formula	space group	case	theory	remark	result
ZrTaNb2N4	P-6m2	-1.5% uniaxial strain along [0001]	PET-MAD-S 1.6 (machine-learned potential)	-	strain energy 4.063 meV/atom; uniaxial stress (+ tensile, − compressive) -7.879 GPa
ordered LiCl₀.₅I₀.₅	R3̄m	-3.6% biaxial strain in the (10-10) plane	PBE	-	strain energy 6.989 meV/atom; average in-plane normal stress (+ tensile, − compressive) -1.291 GPa
Y₂Sc₅InN₈	Cmmm	+2.25% shear strain between [010] and [001]	r2SCAN	-	strain energy 2.889 meV/atom; shearing stress 3.294 GPa
C14 YOs₂	-	-4.5% biaxial strain in the (0001) plane, other dimensions held	r2SCAN	doubtful	strain energy 138.1 meV/atom
Zr₆NbN₇	R3̄m	-0.5% biaxial strain in the (0001) plane	MACE-MPA-0 (machine-learned potential)	-	strain energy 0.710 meV/atom; average in-plane normal stress (+ tensile, − compressive) -1.891 GPa
cubic AlLaO3	Pm-3m	+1% uniaxial strain along [110]	r2SCAN	-	strain energy 1.211 meV/atom; uniaxial stress (+ tensile, − compressive) 3.550 GPa
zinc-blende AlP	-	+1.6% uniaxial strain along [110], other dimensions held	PET-OMAD-S (machine-learned potential)	-	strain energy 2.318 meV/atom; uniaxial stress (+ tensile, − compressive) 2.278 GPa
Ni3Zn3Ge2	Pmm2	+1.12% shear strain between [001] and [010]	PET-OMAD-S (machine-learned potential)	-	strain energy 0.237 meV/atom; shearing stress 0.530 GPa
Ga₅AlN₆	P3m1	-3.6% biaxial strain in the (10-10) plane, other dimensions held	SevenNet-0 (machine-learned potential)	-	strain energy 42.57 meV/atom; average in-plane normal stress (+ tensile, − compressive) -17.65 GPa
LiNbO₃	C2/m	-1.6% uniaxial strain along [010]	PBEsol	-	strain energy 1.551 meV/atom; uniaxial stress (+ tensile, − compressive) -2.414 GPa
InSb-I	-	-2% uniaxial strain along [110]	PBE	-	strain energy 2.320 meV/atom; uniaxial stress (+ tensile, − compressive) -1.058 GPa
Sc₂AlGaSiO₈	Cm	+2% biaxial strain in the (010) plane, other dimensions held	PBEsol	-	strain energy 9.601 meV/atom; average in-plane normal stress (+ tensile, − compressive) 7.046 GPa
CdInAlO4	Imma	+3% biaxial strain in the (001) plane	MACE-MPA-0 (machine-learned potential)	-	strain energy 9.346 meV/atom; average in-plane normal stress (+ tensile, − compressive) 3.942 GPa
GaAl3N4	P-43m	-2% biaxial strain in the (001) plane	PBE	-	strain energy 7.826 meV/atom; average in-plane normal stress (+ tensile, − compressive) -5.852 GPa
TiTa	Cmmm	-1% biaxial strain in the (010) plane	LDA	doubtful: it includes the strain energy of another functional's geometry	strain energy -8.132 meV/atom
Rb₄Pd₃Ni₃S₈	C2	-1% biaxial strain in the (001) plane	r²SCAN+rVV10	-	strain energy 0.764 meV/atom; average in-plane normal stress (+ tensile, − compressive) -0.527 GPa